First-principles data

* low-density a-InGaZnO4 model with ρ = 5.24 g·cm⁻³, Ga atom (neighbours O at 1.86, 1.89 and 1.91 Å; H at 1.63 Å; nearest metal Zn at 2.69 Å; 1.63 Å from the defect) at an O vacancy holding one H (charge -1; as H on metal; the missing O was bonded to 1 In, 1 Ga and 1 Zn; nearest metals In at 1.5 Å, Ga at 1.7 Å, Zn at 1.9 Å, Zn at 3.4 Å and Zn at 3.4 Å): HSE06 on r2SCAN geometries (remark: such values missed their lab check; a learned potential made the glass; metals trap two of the electrons, and in HSE06 such forms are almost never as stable as charge +1) ⁷¹Ga quadrupole coupling C_Q (eQV_zz/h) 32.6 MHz, EFG tensor asymmetry 0.32